According to HSE06, the (100) surface of Nb3MoRu2 in Cmmm (8.9 Å film) has a density of states N(E) averaged over approximately EF ± 0.2 eV of 0.589 states/eV per atom.
According to r²SCAN, a (110)-oriented surface of Rh2ZrHf3 in P4/mmm (4.6 Å thick film) has a theoretical Eg of 0.00 eV.
At the r²SCAN level, Bi2AsTe in R-3m shows a cell volume per atom of 30.1 Å^3/atom.
According to r2SCAN+rVV10, Ti3Ga2N in P4132 has a density of states N(E) averaged over approximately EF ± 0.4 eV of 0.681 states/eV per atom.
At the HISS level, a (101)-oriented surface of GaKPo2 in I4/mcm (5.5 Å thick film) shows a theoretical Eg^dir of 2.443 eV.
According to HISS, a (010)-oriented surface of VS in Pnma (7.9 Å thick film) has a theoretical Eg of 0.00 eV.
At the PBEsol level, BiCo2O6 in P-31m shows a C13 of 87.57 GPa, a C33 of 151.2 GPa, a C44 of 83.83 GPa, a maximum site-projected spin moment of 0.533 μB, a Poisson's ratio from the Hill-averaged bulk and shear moduli of 0.265 and a longitudinal sound velocity vl (polycrystalline) of 5.737 km s⁻¹.
At the HSE12 level, Sb6S2Te7 in C2/m shows a theoretical Eg of 0.66 eV.